{"formula": "RhCdIn", "sg": "Imma", "xc": "HSE06 hybrid DFT", "theoretical E_gap [eV]": 0.00}